Calculated properties

[optB88-vdW//r2SCAN+rVV10] Si(100)-(2×1) with two H per dimer, one on each dimer atom, reaction Si-H* + Hf(NEtMe)4 → Si-NEtMe* + HfH(NEtMe)3 (Hf(NEtMe)4 = tetrakis(ethylmethylamido)hafnium), 1.18 nm² cell (remark: r2SCAN+rVV10 missed its lab check on barriers; a higher saddle may lie on the way; an unconfirmed saddle; crowded by its periodic images): ΔE‡ (from the adsorbed state) = 0.99 eV, transition-state energy referenced to the reactants at infinite separation = -0.08 eV
[optB88-vdW//rev-vdW-DF2] elementary step Mo(NH2)Br2* + H* → Mo(NH2)Br* + HBr* on β-Mo2N(001) with mixed Mo/N termination (remark: this method puts whole depositions too far uphill; the program warned about an electronic state): ΔE of reaction with adsorbates at infinite separation = 1.59 eV
[r2SCAN+rVV10 with HSE06 band edges] α-SnO, point defect N_i (remark: a further charge may be stable; a lower state may be missing; this method missed its lab check): highest thermodynamically stable charge state = 0.00 e, q_min (lowest stable charge state) = -1 e
[PBE0-D3(BJ)//ωB97X-D3(BJ)] the gas-phase abstraction GaF3 + H → GaF2 + HF: 298 K reaction enthalpy = -57.0 kJ/mol
[DFT-PBEsol] Li2Sr3 in P42/mnm, r2SCAN structure (remark: the structure isn't fully relaxed): ballistic-limit conductance per cross-sectional area, current crossing the (001) plane = 0.196 ×10¹⁵ S/m², ballistic-limit conductance per cross-sectional area, current crossing the (100) plane = 0.212 ×10¹⁵ S/m², ballistic-limit conductance per cross-sectional area, current crossing the (110) plane = 0.194 ×10¹⁵ S/m², ballistic-limit conductance per cross-sectional area, current crossing the (101) plane = 0.218 ×10¹⁵ S/m², ballistic-limit conductance per cross-sectional area, current crossing the (111) plane = 0.211 ×10¹⁵ S/m²
[optB88-vdW//rev-vdW-DF2] reaction cyclo[CH2CH2CH2CHCHCH]* → chd* + H* on N/Ti-terminated TiN(100), chd: 1,3-cyclohexadiene (remark: the same calculation in rev-vdW-DF2 missed its lab check): energy barrier for the surface reaction from the adsorbed initial state = 1.24 eV
[ωB97M-V//ωB97X-D3(BJ)] the gas-phase dissociative ionization e⁻ + tBuI → CH3CICH3⁺ + CH3 + 2 e⁻, parent molecule: tert-butyl iodide: reaction threshold energy from thermochemistry at 0 K = 10.78 eV
[rev-vdW-DF2//r2SCAN+rVV10] surface-chlorinated monoclinic HfO2(-111) (Cl coverage: 9.2 atoms/nm²), reaction Hf* + 4 Cl* + 4 HNMe2(g) → Hf vacancy + Hf(NMe2)4(g) + 4 HCl(g) at a top Hf atom (originally bonded to 4 O and 3 Cl), 1.31 nm² cell (remark: r2SCAN+rVV10 missed its lab check on which materials etch; includes the strain of a crowded layer; may include a rearrangement of the surface): total reaction energy per atom removed = 4.51 eV